Calculated properties

zincblende CdTe in No. 216, Cl_i by HSE06 → d_NN(Cl–Cd) at q = +1 2.57 Å